Computed values

Formula	Space group	Method	Volume [Å³/atom]
Ga5BiP4	Pmm2	r²SCAN+rVV10	21.6
orthorhombic Sc₂MnAlBi	Cmcm	r²SCAN+rVV10	20.6